DFT results

## Ge (P43212), +3% biaxial strain in the (100) plane
r2SCAN meta-GGA results
onset of strong absorption (10 per μm): 1.267 eV
reflectance at 589 nm: 58.74 %
refractive index at 589 nm: 5.710
extinction coefficient at 589 nm: 3.213
refractive index at 193 nm: 0.882
extinction coefficient at 193 nm: 2.436
expt.: unstrained Ge (amorphous): refractive index = 4 (long-wavelength limit)

## Pb3Be3S2Se4 (Cm), +0.75% uniaxial strain along [010]
PBEsol+D3(BJ) results
energy relative to the unstrained cell: 0.253 meV/atom
uniaxial stress, positive in tension: 0.490 GPa

## MnFe2Si (Fm-3m), -1% biaxial strain in the (001) plane
HSE06 hybrid DFT results
density of states within about 0.2 eV of the Fermi level: 0.593 states/eV per atom
spin polarisation near the Fermi level: -46.53 %
largest spin moment on one atom: 2.963 μB

## NaYIn2I6 (R3)
PET-OMat-S (machine-learned potential) results
formation energy: -1.14 eV/atom

## Sn4Ge4SeSTe6 (P-1)
DFT (PBEsol) results
volume: 26.9 Å³/atom

## C3H20Cl2N2O5Pt (P-1), at 2 GPa
HSE06+D3(BJ) results
calculated smallest direct gap: 3.783 eV

## Ti3NbFe2 (P4/mmm)
r2SCAN+rVV10 results
formation energy: -0.13 eV/atom

## LaHgGa2Al4 (P4/mmm)
MACE-MPA-0 (machine-learned potential) results
remark: doubtful: it relaxed to a cell whose proportions differ from the given one's by over 8%; without LO-TO splitting
highest zone-center phonon frequency: 274 cm-1

## RuAl2 (I4/mmm)
MACE-MPA-0 (machine-learned potential) results
formation energy: -0.69 eV/atom

## AgNCO (Cmcm), at 8 GPa
N12-SX results
calculated smallest direct gap: 2.600 eV

## Ta5Se4 (I4/m)
PET-OMAD-S (machine-learned potential) results
formation energy: -0.58 eV/atom

## Fe2PtAgNi4 (P4/mmm)
HSE06 hybrid DFT results
remark: doubtful: it includes the strain energy of another functional's geometry
formation energy: -0.12 eV/atom

## C10H2Cl2O2S2 (C2/c)
r2SCAN+rVV10 results
hole mass (harmonic mean over directions): 1.682 m_e

## La2YScO6 (P21/c), +1.6% biaxial strain in the (001) plane
HSE06 hybrid DFT results
lattice constant a: 5.849 Å
lattice constant b: 6.039 Å
lattice constant c: 10.06 Å
density: 5.832 g/cm³
mean distance to the nearest neighbour: 2.196 Å
shortest distance from Y to its first shell of neighbours: 2.243 Å

## MgBiSeS (R3m)
DFT (PBEsol) results
density of states within about 0.2 eV of the Fermi level: 0.336 states/eV per atom
mean Fermi velocity: 5.945 10⁵ m/s

## CdSc4Ir2 (R-3m)
rMS-RPBEl results
formation energy: -0.65 eV/atom

## BaYLiTe3 (P21/m)
DFT (PBEsol) results
volume: 32.4 Å³/atom

## body-centered cubic gallium (Im-3m)
MACE-MPA-0 (machine-learned potential) results
energy relative to the Pa-3 structure: -10.24 meV/atom

## PtCuGaAl (F-43m)
PET-OMat-S (machine-learned potential) results
formation energy: -0.45 eV/atom

## GeSi7C2 (Imm2), +0.75% shear strain between [010] and [001]
DFT (PBEsol) results
density of states within about 0.2 eV of the Fermi level: 0.093 states/eV per atom
energy relative to the unstrained cell: 0.277 meV/atom
shear stress: 0.759 GPa

## PdNi3Au3In3 (P3m1)
r2SCAN meta-GGA results
volume: 17.3 Å³/atom

## Sr3MgFe2O9 (P-3m1), -3% biaxial strain in the (0001) plane
HSE06 hybrid DFT results
calculated band gap: 1.32 eV

## Cu2CrGeSe4 (I-42m)
BLYP results
net magnetic moment: 0.48 μB/atom

## BaAuP (I-4m2), on the lattice of SrAuP
DFT (PBEsol) results
elastic constant C33: 179.3 GPa
elastic constant C44: 36.32 GPa
Poisson's ratio (Hill average): 0.322
longitudinal speed of sound in a polycrystal: 4.183 km/s
transverse speed of sound in a polycrystal: 2.146 km/s
elastic Debye temperature: 253.1 K